DFT results

PBEsol run on Y6Ga6SeS2 [C2/m] finished: formation enthalpy = -1.3 eV atom⁻¹
r2SCAN+D3(BJ)-ATM run on palmierite-type Sr3V2O8, point defect In_{Sr} (10-fold site), substituted fraction x = 1/6 (remark: doubtful: the moment doesn't fit the electron count, so bands are partly filled on this k-mesh) finished: total spin magnetic moment of the cell = 0.875 Bohr magnetons, maximum spin magnetic moment on a single atom = 0.236 Bohr magnetons
HSEsol run on ordered In0.5Ga0.5S [P63mc], point defect Va_{Ga}^{0}, calculated in a cell of 32 atoms (remark: doubtful) finished: calculated largest energy gap near the Fermi level = 0.881 eV, total spin magnetic moment of the cell = 0.500 Bohr magnetons, maximum spin magnetic moment on a single atom = 0.038 Bohr magnetons
PBEsol run on La2AlSi(010) slab [Amm2], 6.7 Å thick film finished: E_vac − E_F = 3.2 eV
HSE06 run on ZrNiGe [Pnma], (010) surface, 5.8 Å film finished: density of electronic states g(E) within roughly 0.2 eV on either side of the Fermi level = 0.508 states/eV per atom
HSE06 run on GdTe2 [P4/nmm], (100) surface, 4.4 Å film finished: maximum spin magnetic moment on a single atom = 7.075 Bohr magnetons
HSE06 run on CaCoC2O6 [R-3], point defect N_{O}, substituted fraction x = 1/24 finished: a-axis lattice constant = 4.820 Å, lattice parameter c = 16.14 Å, average distance from the dopant atom to the nearest neighboring atom = 1.320 Å, ΔV_atom/V_atom = 0.260 %
BEEF-vdW run on Sc2Pd2Ag [P4/mbm], point defect Sc_{Ag}^{0}, calculated in a cell of 30 atoms finished: density of electronic states g(E) within roughly 0.4 eV on either side of the Fermi level = 0.743 states/eV per atom